| Compound | Symmetry | Case | Theory | Remark | Result |
|---|---|---|---|---|---|
| AgSbSe | C2/m | - | r2SCAN+D4+SOC | - | near-Fermi-level density of states (DOS, window half-width ≈ 0.2 eV) 0.149 states/eV per atom |
| TiIr₂Cu | P4/mmm | - | HSE06 | - | near-Fermi-level density of states (DOS, window half-width ≈ 0.2 eV) 0.645 states/eV per atom; avg. Fermi velocity vF 3.708 10⁵ m/s |
| NiAgCu₃ | Imm2 | -1.5% equibiaxial strain in (001) | r2SCAN+rVV10 | - | near-Fermi-level density of states (DOS, window half-width ≈ 0.2 eV) 0.431 states/eV per atom |
| ordered Zr₃In₀.₅Ga₀.₅ | Pm3̄ | - | PBEsol | - | near-Fermi-level density of states (DOS, window half-width ≈ 0.2 eV) 1.159 states/eV per atom; Hill shear modulus 53.57 GPa; Young's modulus (Voigt–Reuss–Hill average) 137.8 GPa; C11 201.9 GPa; C12 59.73 GPa; C44 44.28 GPa |
| ZrTaSeTe₃ | P3m1 | -0.5% equibiaxial strain in (0001) | vdW-DF3-opt2 | - | near-Fermi-level density of states (DOS, window half-width ≈ 0.2 eV) 0.530 states/eV per atom; strain energy Es 0.465 meV atom⁻¹; direction-averaged in-plane stress σip (positive for tension) -0.484 GPa |
| NbVN₂ | Imm2 | ε_[001] = +2.4%, uniaxial | HSE12s | - | near-Fermi-level density of states (DOS, window half-width ≈ 0.2 eV) 0.040 states/eV per atom |
| YRuCu | Imma | -1% equibiaxial strain in (001) | HSE06 | - | near-Fermi-level density of states (DOS, window half-width ≈ 0.2 eV) 0.438 states/eV per atom; strain energy Es 2.264 meV atom⁻¹; direction-averaged in-plane stress σip (positive for tension) -2.184 GPa |
| Gd₃CoSn | Pm3̄m | - | optB86b-vdW+U | - | near-Fermi-level density of states (DOS, window half-width ≈ 0.2 eV) 0.771 states/eV per atom; near-EF spin polarization 38.40 %; maximum atom-resolved spin moment 7.001 Bohr magnetons |
| NbMo4 | R-3m | on the lattice of VMo4 | MGGAC | - | near-Fermi-level density of states (DOS, window half-width ≈ 0.2 eV) 0.474 states/eV per atom |
| Sc₆O | P3̄1m | ε_[0001] = -1.5%, uniaxial | r2SCAN | - | near-Fermi-level density of states (DOS, window half-width ≈ 0.2 eV) 1.407 states/eV per atom; strain energy Es 1.656 meV atom⁻¹; uniaxial stress (tension positive) -1.824 GPa |
| BeCu₄S₄Te | R3m | - | PBEsol | - | near-Fermi-level density of states (DOS, window half-width ≈ 0.2 eV) 0.550 states/eV per atom |
| ordered Sn₀.₂₅Si₀.₇₅ | Cmcm | -2.25% equibiaxial strain in (100) | HSE06 | - | near-Fermi-level density of states (DOS, window half-width ≈ 0.2 eV) 0.146 states/eV per atom |
| NbTiC₂ | P4/mmm | - | HSE06 | - | near-Fermi-level density of states (DOS, window half-width ≈ 0.2 eV) 0.248 states/eV per atom; avg. Fermi velocity vF 8.037 10⁵ m/s |
| MnAu₂Ga | Fm3̄m | cell parameters taken from MnCu₂Ga | LDA | - | near-Fermi-level density of states (DOS, window half-width ≈ 0.2 eV) 0.470 states/eV per atom; avg. Fermi velocity vF 6.097 10⁵ m/s; near-EF spin polarization -31.21 %; maximum atom-resolved spin moment 2.859 Bohr magnetons |
| omega-phase Nb | - | - | LDA | - | near-Fermi-level density of states (DOS, window half-width ≈ 0.2 eV) 0.882 states/eV per atom; avg. Fermi velocity vF 4.622 10⁵ m/s |
| Ni₃Si | Pm3̄m | ε_[110] = +1%, uniaxial | PBEsol | - | near-Fermi-level density of states (DOS, window half-width ≈ 0.2 eV) 0.555 states/eV per atom; avg. Fermi velocity vF 1.508 10⁵ m/s; strain energy Es 0.981 meV atom⁻¹; uniaxial stress (tension positive) 3.009 GPa |
| HfZrAl | P6₃/mmc | - | BEEF-vdW | - | near-Fermi-level density of states (DOS, window half-width ≈ 0.2 eV) 0.930 states/eV per atom |
| Au2CuSn | Pm | - | HSE06 | - | near-Fermi-level density of states (DOS, window half-width ≈ 0.2 eV) 0.271 states/eV per atom |
| ordered Al₀.₅Ga₁.₅NAs | P3m1 | P = 4 GPa | PBEsol | - | near-Fermi-level density of states (DOS, window half-width ≈ 0.2 eV) 0.102 states/eV per atom |
| Au₂GeSe₃ | Imm2 | - | PBEsol | - | near-Fermi-level density of states (DOS, window half-width ≈ 0.2 eV) 0.288 states/eV per atom |
| Pt₂CuZn | I4/mmm | - | LDA | - | near-Fermi-level density of states (DOS, window half-width ≈ 0.2 eV) 0.354 states/eV per atom; avg. Fermi velocity vF 7.958 10⁵ m/s |
| LaLu₂Zn | P4mm | - | HSE06 | - | near-Fermi-level density of states (DOS, window half-width ≈ 0.2 eV) 0.910 states/eV per atom; avg. Fermi velocity vF 2.848 10⁵ m/s; Hill shear modulus 27.16 GPa; Young's modulus (Voigt–Reuss–Hill average) 67.35 GPa; C11 81.03 GPa; C12 18.91 GPa |
| SiC | Cm | P = 3 GPa | LAK | - | near-Fermi-level density of states (DOS, window half-width ≈ 0.2 eV) 0.144 states/eV per atom |
| YPdP | P6₃/mmc | +2% equibiaxial strain in (0001) | r2SCAN+rVV10 | doubtful: the average over energy may be far from the value at the Fermi level itself, and can even change the other way | near-Fermi-level density of states (DOS, window half-width ≈ 0.2 eV) 0.298 states/eV per atom |